First-principles data

Formula, System, Method, Remark, Initial-state ΔBE(O 1s) vs. the O mean in the defect-free film [eV], Defect-induced initial-state shift in the O 1s binding energy of the same atom [eV]
amorphous InGaZnO4 (cooled at 3 K/ps), "O atom (bonded to 2 In and 1 Zn; 2.52 Å from the defect) at interstitial H (charge -1; as a hydroxyl; nearest metals Zn at 2.4 Å, Ga at 2.5 Å, In at 2.6 Å, In at 2.7 Å and Zn at 3.0 Å)", r2SCAN, "not checked against measurements; a learned potential made the glass; it may ionize in a larger cell; metals trap two of the electrons, and in HSE06 such forms are almost never as stable as charge +1; includes a lasting rearrangement of the glass; without the cell's charged background, about 0.2 eV higher per unit of positive charge; with the core hole its sign may differ", -0.57, -0.01